Ta2Nb2CrC5 in R-3m by PBEsol => DOS within ~0.4 eV of E_F 0.417 states/eV per atom, spin polarisation in the vicinity of the Fermi level 21.04 %, maximum local spin moment 1.601 μ_B
CoPd3Se6 in R-3 by vdW-DF-C09 => formation energy from the elements -0.25 eV/atom